Calculated properties

Task: estimate the r²SCAN result for a neutral Ag interstitial in Ag2CdSnS4 (Pm) (32-atom cell, from the pure elements).
Answer: formation energy 0.63 eV

Q: What does r²SCAN give for a neutral Ag vacancy (site 2 of 3) in Ag5Al (Pmmn) (24-atom cell, Al-rich)?
A: The formation energy is 0.76 eV.

Task: estimate the AM05 result for neutral B at an interstitial site in V-phase Sc₂AlSi₂ (pure-element reservoirs, 30-atom supercell) (remark: doubtful: it includes the strain energy of another functional's geometry).
Answer: formation energy 0.94 eV

Q: What does HSE06 give for a neutral Hg antisite on the Cd site (site 2 of 4) in MgCd₄HgS₆ (Cm) (pure-element reservoirs, 36-atom supercell)?
A: The formation energy is 1.09 eV.

Q: What does LDA give for a neutral vacant Cd site (next to 4 S) in Pb₃Cd₃S₄Se₂ (Cm) (pure-element reservoirs, 36-atom supercell)?
A: The formation energy is 1.96 eV.

Task: estimate the r²SCAN+rVV10 result for neutral C at an interstitial site in Sc₂TeSe (P6̄m2) (pure-element reservoirs, 48-atom supercell).
Answer: formation energy 1.83 eV

Task: estimate the PBEsol result for a neutral vacant O site (4-fold site) in Al₃PO₇ (R3m) (pure-element reservoirs, 33-atom supercell) (remark: doubtful: two programs disagree under PBEsol).
Answer: formation energy 5.42 eV

Q: What does WC give for a neutral vacant Te site (site 7 of 7) in Mg₂CdHg₄Te₇ (Cm) (pure-element reservoirs, 42-atom supercell) (remark: doubtful: it includes the strain energy of another functional's geometry)?
A: The formation energy is 3.52 eV.